| compound | symmetry | case | functional | remark | result |
|---|---|---|---|---|---|
| BaCuF$_{4}$(010) slab | Cmc2$_{1}$ | 7.1 Å film | HSE06 hybrid DFT | doubtful | largest spin moment on one atom 0.831 μB |
| Al$_{5}$Sb$_{3}$As$_{2}$ | Imm2 | - | DFT (PBEsol) | - | volume 27 Å³ per atom |